Simulation summary

compound  space group  method  net magnetization [μB per atom]
K2SnBr6  P21/c  r²SCAN+rVV10  0.0